DFT results

Task: estimate the DFT-PBE result for Ba4Se3S5 (P1) (remark: doubtful: it includes the strain energy of another functional's geometry).
Answer: enthalpy of formation -1.38 eV per atom

Q: What does DFT (LDA) give for the neutral nitrogen self-interstitial in ZrGe5N8 (R-3m) (28-atom simulation cell)?
A: The maximum host-atom displacement Δr_max is 0.492 Å.